Computed values

Y4Ag4SeS3Te4 (space group Pm) was studied in HSE06, where its average nearest-neighbor distance around Se (CN = 7) equals 3.036 Å and its average nearest-neighbor distance around S (CN = 7) equals 2.996 Å.